MS2 run on Pt3AgGa2 (P4/mmm, #123) finished: electronic density of states near the Fermi level (within about 0.2 eV) = 0.341 states/eV per atom
PBEsol run on TaRhNi4 (F-43m, #216), +1% biaxial strain parallel to (111) finished: electronic density of states near the Fermi level (within about 0.2 eV) = 1.135 states/eV per atom, strain energy per atom = 3.364 meV per atom, average of the two in-plane principal stresses (tension taken as positive) = 4.406 GPa